{"formula": "MgSiO3 in the amorphous state", "case": "reaction Mg-O + H2 → Mg-H + H-O of one molecule with one Mg-O bond, at one 1.99 Å bond picked as typical, with the attacked Mg bonded to 5 O, and the leaving O to 1 Si and 2 Mg at angles of 121° and 145° to the bond, in the product", "xc": "r²SCAN+rVV10", "remark": "a learned potential made the glass; other bonds change too; the attacked bond doesn't fully break", "Bader atomic charge Q of the attacked magnesium centre [e]": 1.69, "Bader charge on the leaving O atom [e]": -1.54, "atoms-in-molecules (AIM) net charge of the molecule's attacking hydrogen [e]": -0.73, "transferred-H Bader charge [e]": 0.65}